Simulation summary

r²SCAN gives the (130) surface plane of SrAl2O4 (strontium monoaluminate) (Cmcm) an ionization potential of 4.6 eV.
r²SCAN gives Hf5Tl2C3 (R-3m) a net magnetic moment of 0.0 μB per atom.
HSE06 gives Ca3Ga4O9 (Cmm2) a complexity factor of the electrons in HSE06 of 1, an electron mass in HSE06, in the lightest direction of 0.37 mₑ, an electron mass in HSE06, in the heaviest direction of 0.40 mₑ, a least vertical distance from the electrons' band to the next, near its edge, in HSE06 of 1.53 eV, an assured complexity factor of the electrons in HSE06 of 1 and an assured density-of-states mass of the electrons in HSE06 of 0.38 mₑ.
r2SCAN+rVV10 gives the (010) surface of CaLaMgTaO6 (Pc) a semilocal electron affinity of 2.22 eV and a semilocal ionisation energy of 6.93 eV.
r²SCAN predicts that the (20-1) surface plane of Dy3U2Ru4 (C2/m) has a surface energy of 1.3 J/m².
r²SCAN predicts that Cu2BeSnS4 (I-42m) has a bulk modulus of 83 GPa.
RPBE predicts that the (110) surface of WPt2 (Immm) has a work function of 5.1 eV.
r²SCAN gives the (01-2) surface of PrZr6Sb7O24 (P1) a surface energy of 1.0 J/m².
r²SCAN gives V3Cr3Si2 (R32) a density of 6.35 g/cm³, an energy above competing phases of 5 meV/atom, a cohesive energy of 4.62 eV/atom and a states at Fermi level of 0.43 per eV per atom.
r2SCAN, against HSE06's band edges predicts that Sc_i in ScGa7N8 (Cm) has a defect's deepest level, from the nearer band edge of 0.87 eV.
r²SCAN predicts that CeCu6Si2 (P4/mmm) has a shear modulus of 59 GPa and a Young's modulus of 153 GPa.
r²SCAN predicts that SrMg16Al12 (I-43m) has a net magnetic moment of 0.0 μB per atom.
r2SCAN's bands and phonons, by Fröhlich's formula gives chromatite (calcium chromate(VI)) a Fröhlich coupling α of the more strongly coupled carrier, with r2SCAN's phonons of 6.0.
DD-RSH-CAM with spin-orbit coupling gives AgZnGaTe3 (I-42d) a calculated band gap of 1.4 eV.
r²SCAN predicts that the (113) surface plane of K2FeC4O4 (Fddd) (no spin) has a surface energy of 0.2 J/m².
r2SCAN+rVV10 predicts that the (001) surface plane of ottemannite ditin trisulfide has a surface energy of 0.2 J/m².
r²SCAN gives Cl_i in Co4Ni15Ge (P4/mmm) (remark: with the framework broken) a binding energy of one added Cl atom of -4.39 eV.
G0W0 from r2SCAN predicts that Y3AlS6 (Cmc21) has a calculated band gap by G0W0 of 3.71 eV.
r²SCAN gives KPt3Si (P4mm) a volume of 18 Å³ per atom.
r²SCAN gives HfZr3N2 (P-3m1) a shear modulus of 80 GPa and a Young's modulus of 206 GPa.
r2SCAN+U gives Ba16LaSc7Mo8O48 (I4/mmm) a volume of 14 Å³ per atom.
r²SCAN predicts that the (011) surface plane of NbSi (Immm) has a surface energy of 1.9 J/m².
r2SCAN+U predicts that Y7ScMo8F48 (R-3) has a density of 3.53 g/cm³ and an energy above competing phases of 48 meV/atom.
the study of a defect (r2SCAN, against HSE06's band edges) predicts that interstitial H in Sr2PtTiO6 (I4/m) has a defect's formation energy in mid-gap, under the growth that favours it of 1.31 eV.